The band of the rock of NH2 bonded to Si (one mode per cell) at the reacting site after the step N-H* + SiMe3Cl → N-SiMe2Cl* + CH4 on β-Si₃N₄(0001) surface terminated with 6.0 NH₂ and 6.0 NH per nm² (computational cell 1.5 nm² in area) was studied in rev-vdW-DF2 (remark: not checked against measurements; the product may have lower forms; less sure, as it couples to atoms that were held), where its infrared intensity per cell for polarization perpendicular to the surface equals 3.3 km/mol.